Simulation summary

The (100) surface of SrAl4 (I4/mmm) (11.0 Å film) was studied in r²SCAN, where its surface energy γ equals 0.86 J/m^2.

PtAgCuZn (Pmm2) was studied in r²SCAN, where its unit cell dimension a equals 2.778 Å, its lattice constant b equals 3.835 Å and its lattice constant c equals 5.425 Å.

Neutral Na on the Ag site (next to 6 Cl) in Ag2 Br1 Cl3 Na2 (Pmm2, orthorhombic) (+2.4% biaxial strain in the (001) plane of the ordered structure, 32-atom supercell, referenced to the pure elements) was studied in PET-MAD-S 1.6 (machine-learned potential), where its E<sub>form</sub> equals -2.95 eV.

A neutral missing C atom (site 4 of 4) in C4 Ge1 Sn5 (Cm, monoclinic) (30-atom supercell) was studied in r2SCAN+rVV10, where its density of electronic states g(E) within roughly 0.4 eV on either side of the Fermi level equals 0.213 states/eV per atom.